[ωB97M-V/SMD//B3LYP-D4] Si–O bond-breaking reaction of the SiO2 model cluster SiF3-OSi(OH)3 with HF and HCl in water, associative mechanism, 3 additional explicit waters, preformed etchant complex at 1 mol/L (remark: this method missed its lab check): gas-phase electronic energy component of the Gibbs free energy of activation at 25 °C = -13.3 kJ mol⁻¹, continuum solvation contribution to the Gibbs energy of activation at 25 °C = -35.8 kJ mol⁻¹, zero-point vibrational energy (ZPVE) contribution to the Gibbs energy of activation at 25 °C = 15.9 kJ mol⁻¹, thermal enthalpy component of the free energy barrier at 25 °C = -2.6 kJ mol⁻¹, ΔG‡ − ΔH‡ at 25 °C (entropic term, −TΔS‡) = 63.7 kJ mol⁻¹
[ωB97M-V/SMD//B3LYP-D4] aqueous cleavage of the Si-N bond of Si(SiH3)(NH2)2-NHSiH3 (a cluster model of silicon-rich nitride) by H3PO4, 3 additional explicit water molecules, 1 M etchant, associative mechanism (remark: this method missed its lab check; probably overstates the barrier, as another protonated group would leave first; ωB97M-V's Si-N barriers are far below those from measured etch rates): gas-phase electronic energy component of the Gibbs free energy of activation at 25 °C = 199.5 kJ mol⁻¹, continuum solvation contribution to the Gibbs energy of activation at 25 °C = -126.4 kJ mol⁻¹, zero-point vibrational energy (ZPVE) contribution to the Gibbs energy of activation at 25 °C = -11.4 kJ mol⁻¹, thermal enthalpy component of the free energy barrier at 25 °C = -5.1 kJ mol⁻¹, ΔG‡ − ΔH‡ at 25 °C (entropic term, −TΔS‡) = 11.3 kJ mol⁻¹
[ωB97M-V/SMD//B3LYP-D4] hydrolytic cleavage of the silicon–oxygen bond of the SiO2 model compound Si(OH)F2-OSiH3 facilitated by aqueous H2SO4, associative mechanism, 3 additional explicit waters, preformed etchant complex at 1 mol/L (remark: this method missed its lab check): gas-phase electronic energy component of the Gibbs free energy of activation at 25 °C = -74.3 kJ mol⁻¹, continuum solvation contribution to the Gibbs energy of activation at 25 °C = 58.6 kJ mol⁻¹, zero-point vibrational energy (ZPVE) contribution to the Gibbs energy of activation at 25 °C = 11.4 kJ mol⁻¹, thermal enthalpy component of the free energy barrier at 25 °C = -1.3 kJ mol⁻¹, ΔG‡ − ΔH‡ at 25 °C (entropic term, −TΔS‡) = 56.9 kJ mol⁻¹
[ωB97M-V/SMD//B3LYP-D4] the aqueous cleavage of the Si-O bond of Si(OH)F2-OSiH3 (a cluster model of SiO2) by H3PO4, 3 further explicit waters, etchant at 1 mol/L, associative path (remark: this method missed its lab check): gas-phase electronic energy component of the Gibbs free energy of activation at 25 °C = -98.2 kJ mol⁻¹, continuum solvation contribution to the Gibbs energy of activation at 25 °C = 79.4 kJ mol⁻¹, zero-point vibrational energy (ZPVE) contribution to the Gibbs energy of activation at 25 °C = 8.4 kJ mol⁻¹, thermal enthalpy component of the free energy barrier at 25 °C = -2.8 kJ mol⁻¹, ΔG‡ − ΔH‡ at 25 °C (entropic term, −TΔS‡) = 61.5 kJ mol⁻¹